## AgLaOS (P4/nmm)
r2SCAN results
donor level depth EC − ED (hydrogenic model): 10.3 meV
donor Bohr radius: 27.6 Å
total (electronic + ionic) dielectric constant ε0 for screening of a point charge: 25.4

## ZnYCsSe3 (Cmcm)
r²SCAN+rVV10 results
donor level depth EC − ED (hydrogenic model): 145.8 meV
donor Bohr radius: 5.2 Å
total (electronic + ionic) dielectric constant ε0 for screening of a point charge: 10.0

## Bi4Sb2S9 (C2/c)
r²SCAN+rVV10 results
donor level depth EC − ED (hydrogenic model): 4.7 meV
donor Bohr radius: 44.6 Å
total (electronic + ionic) dielectric constant ε0 for screening of a point charge: 33.4

## AgZn2GaS4 (I-4)
r2SCAN results
donor level depth EC − ED (hydrogenic model): 35.6 meV
donor Bohr radius: 22.7 Å
total (electronic + ionic) dielectric constant ε0 for screening of a point charge: 8.9